We ran r²SCAN+U shifted to the HSE06 gap on Ba$_3$Fe$_2$TiO$_9$ (space group P6$_3$mc, no. 186) and found that its refractive index n (λ → ∞) is 2.53, its ε$_{inf}$ is 6.40, its n(589 nm) is 3.30, its birefringence Δn at long wavelengths is 0.024, its refractive-index anisotropy at 589 nm is 0.307 and its direct optical absorption onset E$_{onset}$ at 1 μm⁻¹ is 2.02 eV.
We ran r²SCAN+U on CoTe$_6$O$_{13}$ (space group P$\bar{1}$, no. 2) and found that its K/G is 1.49, its longitudinal acoustic velocity is 3.91 km s⁻¹, its speed of sound (transverse waves) is 2.33 km s⁻¹, its mean sound velocity v$_m$ is 2.58 km s⁻¹, its characteristic Debye temperature Θ is 315 K and its κ$_L$,min is 0.81 W m⁻¹ K⁻¹.
We ran r²SCAN+U on RbIn$_2$NpI$_6$ (space group R3, no. 146) and found that its number of electrons in occupied 5f states per Np atom is 4.2, its centre of gravity of the occupied Np 5f states with respect to the top of the valence band is -1.01 eV, its number of electrons in occupied 5p states per I atom is 5.3 and its centre of gravity of the occupied I 5p states with respect to the top of the valence band is -2.15 eV.
We ran r²SCAN+rVV10 on CH$_8$N$_{10}$ (space group P$\bar{1}$, no. 2) and found that its hole effective mass at 10° from the a axis is 6.4 m_e, its effective mass of holes in a direction inclined at 13° to [01$\bar{1}$] is 12 m_e and its effective mass of holes in a direction inclined at 17° to [1$\bar{1}$$\bar{1}$] is 18 m_e.
When Sc$_3$Pt$_3$Zn (space group Cmcm, no. 63) is calculated with r2SCAN, the volume is 18.4 Å³/atom.
When Ba2HoSbO6 (space group Fm-3m) is calculated with r2SCAN, the mean Ba Bader volume is 22.7 Å3, the mean Ho Bader volume is 12.3 Å3, the mean Sb Bader volume is 8.7 Å3 and the mean O Bader volume is 13.7 Å3.
We ran HSE06 on CaLaMnNbO$_6$ (space group Pc, no. 7) and found that its computed E$_g$ is 3.41 eV.
When Na2ZrGeS5 (space group Cmc21) is calculated with r2SCAN, the ΔH$_f$ is -1.23 eV atom⁻¹.
When ZrGa (space group Cmcm, no. 63) is calculated with r2SCAN, the density of states at the Fermi level is 0.54 per eV per atom.
We ran r²SCAN+rVV10 on BaO (space group P6$_3$/m, no. 176) and found that its volume is 31.5 Å³/atom.
When LaCoAl (space group P2$_1$/c, no. 14) is calculated with r2SCAN, the minimum Co–Al interatomic distance is 2.38 Å and the minimum La–Co interatomic distance is 2.44 Å.
We ran r2SCAN on La$_4$Rh$_7$Sb$_6$ (space group Im$\bar{3}$m, no. 229) and found that its number of electrons in occupied 5s states per Sb atom is 1.5, its occupied Sb 5s band centre relative to E$_F$ is -10.11 eV, its number of electrons in occupied 5p states per Sb atom is 3.3 and its occupied Sb 5p band centre relative to E$_F$ is -3.69 eV.